Computed values

Formula	Case	Functional	Remark	Result
elementary step CH3OH* → CH3O* + H* on C6H6-covered Mo(110) with 1.7 preadsorbed C6H6 per nm²	periodic surface cell of 1.75 square nanometres	harmonic transition-state theory on RPBE//rev-vdW-DF2	-	log10 of the forward rate constant in s⁻¹ (200 °C) 9.8; log10 of the forward rate constant in s⁻¹ (300 °C) 10.3; log10 of the forward rate constant in s⁻¹ (400 °C) 10.7; log10 of the backward rate constant in s⁻¹ (300 °C, per site at unit coverages) -0.5
reaction HI* + O* → OH* + I* on Al/Cu-terminated θ-CuAl2(101)	-	harmonic transition-state theory on RPBE//rev-vdW-DF2	-	log10 of the forward rate constant in s⁻¹ (200 °C, per site at unit coverages) 9.8; log10 of the forward rate constant in s⁻¹ (300 °C, per site at unit coverages) 10.1; log10 of the forward rate constant in s⁻¹ (400 °C, per site at unit coverages) 10.3; log10 of the backward rate constant in s⁻¹ (300 °C, per site at unit coverages) 0.4
the reaction IrO(MeCp)* → IrO* + (MeCp)* on Ir(100)	-	harmonic transition-state theory on r²SCAN+rVV10//rev-vdW-DF2	the same calculation in rev-vdW-DF2 missed its lab check on barriers; an adsorbate's ring lies on the surface, and has nearly left its metal	log10 of the forward rate constant in s⁻¹ (200 °C) 11.4; log10 of the forward rate constant in s⁻¹ (300 °C) 11.7; log10 of the forward rate constant in s⁻¹ (400 °C) 11.9
reaction Al(acac)Cl* → AlCl* + acac* on Al/Cu-terminated η2-CuAl(001) (axes b < c < a)	acac: acetylacetonate	harmonic transition-state theory on r²SCAN+rVV10//rev-vdW-DF2	the same calculation in rev-vdW-DF2 missed its lab check on barriers	log10 of the forward rate constant in s⁻¹ (200 °C) -5.4; log10 of the forward rate constant in s⁻¹ (300 °C) -1.7; log10 of the forward rate constant in s⁻¹ (400 °C) 0.8; log10 of the backward rate constant in s⁻¹ (300 °C, per site at unit coverages) 8.2
breakup of surface-bound Rh(PF3) into surface-bound Rh and PF3 fragments on (111)-oriented rhodium predosed with phosphorus to a surface density of 6.0 atoms/nm²	periodic surface cell of 1.01 square nanometres	harmonic transition-state theory on rev-vdW-DF2	this method missed its lab check on clean surfaces' barriers; the barrier may be too high, as the path starts above the reactants' lowest state	log10 of the forward rate constant in s⁻¹ (200 °C) 3.1; log10 of the forward rate constant in s⁻¹ (300 °C) 4.7; log10 of the forward rate constant in s⁻¹ (400 °C) 5.8
HF(ads) → F(ads) + H(ads) on Ru(0001) with 11.8 F atoms per nm² preadsorbed	periodic surface cell of 1.02 square nanometres	harmonic transition-state theory on RPBE//rev-vdW-DF2	an adsorbed state may be short-lived	log10 of the forward rate constant in s⁻¹ (200 °C) -4.6; log10 of the forward rate constant in s⁻¹ (300 °C) -1.4; log10 of the forward rate constant in s⁻¹ (400 °C) 0.8
HfNI3(a) → HfNI2(a) + I(a) on HfN(100)-Hf/N	-	harmonic transition-state theory on optB88-vdW//rev-vdW-DF2	the same calculation in rev-vdW-DF2 missed its lab check on barriers; the saddle has no imaginary mode on a rigid slab	log10 of the forward rate constant in s⁻¹ (200 °C) 9.2; log10 of the forward rate constant in s⁻¹ (300 °C) 9.8; log10 of the forward rate constant in s⁻¹ (400 °C) 10.2; log10 of the backward rate constant in s⁻¹ (300 °C, per site at unit coverages) 11.1
reaction Al(CH3CH(CH2)CH3)2(acac)* → Al(CH3CH(CH2)CH3)(acac)* + CH3CH(CH2)CH3* on Al-terminated NiAl(100)	acac: acetylacetonate	harmonic transition-state theory on rev-vdW-DF2	this method missed its lab check on barriers	log10 of the forward rate constant in s⁻¹ (200 °C) 8.0; log10 of the forward rate constant in s⁻¹ (300 °C) 8.8; log10 of the forward rate constant in s⁻¹ (400 °C) 9.4; log10 of the backward rate constant in s⁻¹ (300 °C, per site at unit coverages) 2.0; log10 of the reaction probability per collision from the gas (300 °C) 0.0
the reaction Ru(acac)3* → Ru(CH3C(O)CC(CH3)O)(acac)2* + H* on Al-terminated RuAl(100) precovered with 2.5 CH3 per nm²	1.61 nm² cell, acac: acetylacetonate	harmonic transition-state theory on optB88-vdW//rev-vdW-DF2	the same calculation in rev-vdW-DF2 missed its lab check on clean surfaces' barriers; may be too fast, as any rise to the separated fragments isn't counted	log10 of the forward rate constant in s⁻¹ (200 °C) -9.2; log10 of the forward rate constant in s⁻¹ (300 °C) -5.4; log10 of the forward rate constant in s⁻¹ (400 °C) -2.8
CHCHN* dissociation to HCN* and CH* on the mixed Ni/Si termination of NiSi(010) (b < a < c setting)	-	harmonic transition-state theory on rev-vdW-DF2	this method missed its lab check on barriers; the barrier may be too low, as DFT didn't follow the whole path	log10 of the forward rate constant in s⁻¹ (200 °C) 0.1; log10 of the forward rate constant in s⁻¹ (300 °C) 2.4; log10 of the forward rate constant in s⁻¹ (400 °C) 4.0; log10 of the backward rate constant in s⁻¹ (300 °C, per site at unit coverages) 3.2
SiCl3F(a) → SiCl3(a) + F(a) on CoSi2(110)-Co/Si	-	harmonic transition-state theory on r²SCAN+rVV10//rev-vdW-DF2	the same calculation in rev-vdW-DF2 missed its lab check on barriers; the path may rise further; only an estimate, as no saddle converged	log10 of the forward rate constant in s⁻¹ (200 °C) 4.6; log10 of the forward rate constant in s⁻¹ (300 °C) 5.9; log10 of the forward rate constant in s⁻¹ (400 °C) 6.8; log10 of the backward rate constant in s⁻¹ (300 °C, per site at unit coverages) 0.3; log10 of the reaction probability per collision from the gas (300 °C) -6.3